Simulation summary

- CuCN [P6mm]: HSE06 calculated lowest direct bandgap 3.547 eV, direction-averaged hole mass mh (harmonic mean) 2.077 mₑ
- VSn3Se8 [P2/m]: rev-vdW-DF2 a-axis lattice constant 6.694 Å, b 3.776 Å, cell length c 11.65 Å, density 5.857 g/cc, avg. NN distance rNN 2.645 Å, lattice angle β of the conventional cell 90.40 °
- Zr5Cd2C3 [R-3m]: PBEsol bulk elastic modulus 126 GPa
- CoCu [P3m1]: EAM (force field) V/N 11.5 Å^3/atom
- Ba2LaNbO6 [C2/m]: vdW-DF2 E_f -3.45 eV per atom
- Cs2NaVI6 [P-3m1]: MACE-MPA-0 (machine-learned potential) V/N 45.2 Å^3/atom
- AgBi2F8 [C2/m]: r2SCAN shortest F nearest-neighbour distance 2.198 Å, maximum first-shell F–neighbour separation r_max 2.842 Å
- C6H11NO2 [P-1], +1% uniaxial strain along [010]: r2SCAN+D3(BJ) (remark: doubtful: a label or description may not fit the structure that was computed) direction-averaged hole mass mh (harmonic mean) 4.184 mₑ, uniaxial tensile stress (negative in compression) 0.093 GPa